| crystal | space group | system | method | result |
|---|---|---|---|---|
| orthorhombic LaSb3O9 | Cmcm | - | DFT-HSE06 | calculated E_g (direct) 3.51 eV |
| LiAl5 | P6/mmm | (10-10) surface | r2SCAN+rVV10 | surface energy σ 0.81 J m⁻² |
| LiBiMgO4 | Imma | - | DFT-r2SCAN | formation energy per atom -1.76 eV/atom |
| tetragonal CaLaAlO4 | I4mm | - | DFT (LDA) | mean atomic volume 11.6 Å³ per atom |
| hexagonal Na3Sr3GaAs4 | P63mc | - | DFT-r2SCAN | theoretical density 3.86 g/cm³; formation energy with respect to competing phases -22 meV per atom; energy of cohesion 3.09 eV/atom |
| monoclinic YTa3O9 | P21/m | - | DFT (LDA) | modulus of rigidity 92 GPa; Young modulus 231 GPa |
| cubic Sc2RuAu(331) | Fm-3m | - | r2SCAN+rVV10 | WF 3.80 eV |
| triclinic In3GaAl8Sb12(101) | P1 | - | DFT-r2SCAN | surface energy σ 0.55 J m⁻² |